Task: estimate the hybrid DFT (HSE06) result for Nb3Hf2Te4 in Cm, No. 8 (shear strain of +2.4% between the [001] and [010] directions).
Answer: calculated band-gap energy 0.00 eV

Task: estimate the DFT (PBEsol) result for Cu6LuN8 in Fm-3m, No. 225.
Answer: magnetic moment per atom 0.12 μB/atom

Q: What does r2SCAN+D4 give for Al in Fm-3m, No. 225 (shear strain of +3.38% between the [001] and [110] directions)?
A: The electronic density of states near the Fermi level (within about 0.2 eV) is 0.344 states/eV per atom, the Fermi-surface average of vF is 15.40 10⁵ m/s, the strain-induced change in total energy is 3.161 meV atom⁻¹ and the tangential stress is 2.312 GPa.

Q: What does DFT (r2SCAN) give for Zn2Sc3Y3N2 in R-3m, No. 166?
A: The atomic volume is 19.2 A^3/atom.

Q: What does RPA@r2SCAN give for Al4Co3Pt in P4/mmm, No. 123?
A: The heat of formation is -0.61 eV/atom.

Task: estimate the DFT (PBEsol) result for In2AgAuNi in P3m1, No. 156 (-2% [11-20] uniaxial strain).
Answer: atomic volume 18.5 A^3/atom

Task: estimate the DFT (r2SCAN) result for CoTiSi in Pnma, No. 62.
Answer: calculated band-gap energy 0.00 eV

Task: estimate the DFT (r2SCAN) result for Sn6CuCo in R-3, No. 148.
Answer: electronic density of states near the Fermi level (within about 0.2 eV) 0.537 states/eV per atom